We ran GGA-PBEsol on I substituting for Se (next to 1 As and 1 Se) in As2Se5 (Fdd2) (1 in 20) (remark: doubtful) and found that its M_tot per cell is 0.500 μB and its largest atomic spin magnetic moment is 0.139 μB.

We ran r²SCAN on a nitrogen-for-oxygen substitution (next to 4 Sr) in strontium ruthenium oxide (Sr₂Ru₂O₇) (I4₁/amd, #141) (1 in 28) (remark: doubtful) and found that its M_tot per cell is 25 μB.

We ran HSE06 on a phosphorus-for-tellurium substitution (next to 5 Mn) in manganese aluminum telluride (Mn₃AlTe₆) (P1, #1) (1 in 18) and found that its M_tot per cell is 35.01 μB and its largest atomic spin magnetic moment is 4.257 μB.

When a neutral oxygen interstitial in Ra₂LuSbO₆ (Fm3̄m, #225) (30-atom cell) is calculated with GGA-PBEsol, the M_tot per cell is 2 μB and the largest atomic spin magnetic moment is 1.131 μB.